{"compound": "AmCl₃", "space_group": "P6₃/m", "method": "LDA", "depth of absorption at 30.4 nm by TDDFT [nm]": 36.5, "depth of absorption at 58.4 nm by TDDFT [nm]": 10.6, "reflectance at 30.4 nm by TDDFT [%]": 0.59, "reflectance at 58.4 nm by TDDFT [%]": 7.3, "depth of absorption at 30.4 nm over that at 58.4 nm": 3.4}
{"compound": "Sn₂Hg₂Ba", "space_group": "I4/mmm", "system": "wavelength: 800, thickness: 10", "method": "PBEsol", "yellowness b*": -4, "chroma C*": 4, "share of sunlight that a flat surface absorbs [%]": 38, "transmittance of daylight through a film 10 nm thick [%]": 17, "width of the hyperbolic range of photon energy [eV]": 0.00, "contrast of the reflectance between polarisations at 800 nm [points]": 10}
{"compound": "SeO₂", "space_group": "P2₁2₁2₁", "method": "HSE06", "calculated band gap [eV]": 4.8}
{"compound": "AgCsCl₂", "space_group": "R-3m", "method": "r2SCAN, of the electrons alone, at long wavelengths", "refractive index": 1.778, "birefringence": 0.047}
{"compound": "Cr₃MgNa₄O₁₂", "space_group": "Ia-3", "method": "r2SCAN", "energy of formation [eV per atom]": -2.1}
{"compound": "HgMnSrP₂", "space_group": "P2₁/m", "method": "r2SCAN", "volume [Å³ per atom]": 23}
{"compound": "4H-SnSe₂", "method": "HSE06+D3", "net moment [μB per atom]": 0.0}
{"compound": "SnAl₃Dy₂La₁₀", "space_group": "Pm", "method": "r2SCAN", "remark": "4f moments left out", "net moment [μB per atom]": 0.0}
{"compound": "In2Sb", "space_group": "I4/mmm", "method": "LDA", "volume [Å³ per atom]": 26}
{"compound": "Li2H(OH)", "space_group": "P4/nmm", "method": "rev-vdW-DF2", "calculated least direct gap [eV]": 3.52}
{"compound": "Al₂TlNaSe₄", "space_group": "I422", "method": "r2SCAN, of the electrons alone, at long wavelengths", "birefringence": 0.024, "refractive index": 2.517}
{"compound": "Cs2Ni3S4", "space_group": "P63/mmc", "method": "r2SCAN+rVV10", "energy of formation [eV per atom]": -0.9}
{"compound": "anatase-type ZrO₂", "method": "r2SCAN", "static permittivity": 15, "observed": "ZrO2 (phase not stated): static permittivity 25 (gate dielectric)"}
{"compound": "Mg4HgIn", "space_group": "P4/mmm", "method": "r2SCAN", "volume [Å³ per atom]": 22}
{"compound": "CeThRh2Sb2", "space_group": "P-4m2", "method": "HSE06", "calculated band gap [eV]": 0.8}
{"compound": "Pd₂LiH₂", "space_group": "I4/mmm", "method": "PBEsol", "logarithmic mean energy of the phonons that couple [meV]": 35.3, "London penetration depth without defects [nm]": 42, "coherence length without defects [nm]": 4967, "spread of the superconducting gap over the Fermi surface [%]": 160, "product of λ and the phonons' mean square energy [meV²]": 1506}
{"compound": "Li2BaSnS4", "space_group": "I-42m", "method": "r2SCAN", "mean electron mass [electron masses]": 0.64}
{"compound": "NbGa₂S₂", "space_group": "R3m", "method": "LDA", "net moment [μB per atom]": 0.0}
{"compound": "GaInS₃", "space_group": "Cmc2₁", "method": "a calculation of effective masses (r2SCAN on HSE06+D3's structure, without spin-orbit coupling)", "distance from the holes' edge to the other spin's [eV]": 0.00}
{"compound": "Sr₂NI", "space_group": "P-3m1", "method": "r2SCAN+rVV10", "density [g/cm³]": 4.95, "cohesive energy [eV/atom]": 3.84}
{"compound": "CdAgTeI", "space_group": "R3m", "method": "r2SCAN+rVV10", "energy of formation [eV per atom]": -0.4}
{"compound": "Zn₂IrNi", "space_group": "Fm-3m", "method": "r2SCAN", "density [g/cm³]": 12.50, "energy above competing phases [meV/atom]": 11, "cohesive energy [eV/atom]": 3.93, "states at Fermi level [per eV per atom]": 0.37}
{"compound": "HfRe2", "space_group": "Fd-3m", "method": "r2SCAN", "volume [Å³ per atom]": 17}
{"compound": "Hg2MoTe2O8", "space_group": "C2/c", "method": "HSE06", "energy of formation [eV per atom]": -1.1}